Q: What does HSE06+D3(BJ) give for niobium replacing platinum in PtTe2 (C2/m, monoclinic) (sublattice concentration 1/12)?
A: The N(E) within ~0.4 eV of EF is 0.269 states/eV per atom.

Task: estimate the WC result for Co5Ni2Al7 (C2/m, monoclinic).
Answer: N(E) within ~0.4 eV of EF 0.555 states/eV per atom, spin polarization around the Fermi energy 5.46 % and maximum spin magnetic moment on a single atom 0.338 Bohr magnetons